Crystal, Symmetry, Method, Result
Ca2Mg5Zn4, Immm, DFT (r2SCAN), E_form -0.12 eV/atom
Fe5CoGa2, Pbam, DFT (r2SCAN), magnitude of the Ga quadrupole coupling constant 2.16 MHz; highest ν_NQR(Ga) 1.08 MHz
Eu₅Ru₂O₁₂, "C2/m, #12", DFT (r2SCAN), energy offset ΔE to the next same-spin valence band 0.06 eV
TlSnCl₃ (thallium trichlorostannate), "R3̄, #148", r2SCAN+rVV10, n(Tl 6s) per atom summed over filled states 1.9; centroid of the occupied Tl 6s PDOS (E_VBM = 0) -3.17 eV; n(Tl 6p) per atom summed over filled states 0.8; n(Sn 5s) per atom summed over filled states 1.9; centroid of the occupied Sn 5s PDOS (E_VBM = 0) -4.22 eV; n(Sn 5p) per atom summed over filled states 1.4
Sn₄AsTe₂S, "P2/m, #10", r2SCAN+rVV10, hyperbolic bandwidth 0.00 eV; mean imaginary dielectric constant ε₂ due to interband transitions at wavelengths of 800 to 2500 nm 24
LaAuSe₂, "Pbcm, #57", r2SCAN+rVV10 shifted to the HSE06 gap, theoretical onset energy in excess of the band gap E_g 0.16 eV; lowest photon energy with direct absorption coefficient α_dir ≥ 10 μm⁻¹ 2.54 eV; direct-transition absorption coefficient α(589 nm) 3.1 per μm; ideal solar conversion efficiency of a 0.5 micron thick PV cell without phonon-assisted absorption 20.6 %
NiCo₂Te₄, "Fd3̄m, #227", DFT (r2SCAN), bulk modulus B_0 91 GPa
K₂LiSbS₄, "I4̄2m, #121", r2SCAN+rVV10, basal-plane hole effective mass 1.7 m_e; m_h* along c 3.6 m_e
PdPt4Cu, P4/mmm, DFT (r2SCAN), unscreened Drude ħω_p 6.55 eV; smallest principal value of unscreened ħω_p 5.75 eV; quasi-static Q_LSPR (−ε_1/ε_2) at 633 nm 1.0; solar absorptance α_s (opaque) 23 %; light transmittance τ_v of a 10 nm layer 20 %; hyperbolic bandwidth 0.00 eV
Ca5Si7, P-62m, DFT (r2SCAN), real permittivity ε′ at 633 nm 10; imaginary relative permittivity (2nk) at 633 nm 9.3
Lu2ThS3, P-3m1, hybrid DFT (HSE06), theoretical E_g^SOC 0.00 eV
RuPt₂, "Cmcm, #63", DFT (r2SCAN), ħω_p 4.67 eV; r.m.s. Fermi speed 3.26 ×10⁵ m/s; interconnect figure of merit ρλ 8.26 ×10⁻¹⁶ Ω m²; lowest plasma frequency ω_p 4.47 eV; maximum plasma frequency 4.87 eV; ρ_0λ along the best axis 7.47 ×10⁻¹⁶ Ω m²
BaUPO2, Cmcm, hybrid DFT (HSE06), largest sphere-integrated U moment magnitude 0.81 μB
CrVI₄, "P1̄, #2", r2SCAN+U+rVV10, n(Cr 3d) per atom summed over filled states 4.7; centroid of the occupied Cr 3d PDOS (E_VBM = 0) -2.19 eV; n(V 3d) per atom summed over filled states 3.7; centroid of the occupied V 3d PDOS (E_VBM = 0) -1.47 eV; n(I 5p) per atom summed over filled states 5.4; centroid of the occupied I 5p PDOS (E_VBM = 0) -3.10 eV
TiMo₂, "Fmmm, #69", DFT (r2SCAN), ħω_p 6.96 eV; r.m.s. Fermi speed 5.55 ×10⁵ m/s; interconnect figure of merit ρλ 6.15 ×10⁻¹⁶ Ω m²; lowest plasma frequency ω_p 6.24 eV; maximum plasma frequency 7.56 eV; ρ_0λ along the best axis 4.93 ×10⁻¹⁶ Ω m²
BaMg2Bi2, P-3m1, r2SCAN+rVV10, bulk modulus B_0 37 GPa